Calculated properties

r2SCAN+rVV10 predicts that polar Pca2₁ orthorhombic ZrO₂ ((101) film, ε_xx = ε_yy = -1%) has a mean atomic charge of Zr from Bader analysis of 2.69 e and a mean atomic charge of O from Bader analysis of -1.34 e.
r2SCAN+rVV10 gives monoclinic (P21/c) HfO₂:Zr, 25% cation substitution, dopants in successive adjacent cation planes perpendicular to the polar phase's c direction (Hf₂₄Zr₈O₆₄ periodic cell, no epitaxial constraint, relaxed lattice) a mean atomic charge of Zr from Bader analysis of 2.68 e, a mean atomic charge of Hf from Bader analysis of 2.72 e and a mean atomic charge of O from Bader analysis of -1.36 e.
r2SCAN+rVV10 gives m-ZrO₂ (space group P21/c) with uncompensated oxygen vacancies at 1.56% of oxygen sites (epitaxially matched to polar-phase (111) at 0% in-plane biaxial strain, oriented to minimize its own energy, Zr₃₂O₆₃ cell) (remark: the monoclinic phase is strongly distorted) a mean atomic charge of Zr from Bader analysis of 2.65 e and a mean atomic charge of O from Bader analysis of -1.35 e.
r2SCAN+rVV10 gives antipolar orthorhombic (Pbca) HfO2 with Zr on 50% of the cation sites, with the dopants filling adjacent cation planes in turn, normal to the polar phase's b axis (stress-free, Hf16Zr16O64 cell) a mean atomic charge of Zr from Bader analysis of 2.69 e, a mean atomic charge of Hf from Bader analysis of 2.73 e and a mean atomic charge of O from Bader analysis of -1.36 e.
r2SCAN+rVV10 gives monoclinic (P21/c) ZrO2 with N on 3.12% of the anion sites and compensating vacancies on 1.56% of the O sites (stress-free, Zr32O61N2 cell) a mean atomic charge of Zr from Bader analysis of 2.67 e, a mean atomic charge of N from Bader analysis of -1.71 e and a mean atomic charge of O from Bader analysis of -1.34 e.